DFT results

HSE06 hybrid DFT gives LuRhF7 (P2_1, No. 4) a sizes of the largest moments within atomic spheres (Rh) of 0.60 μB.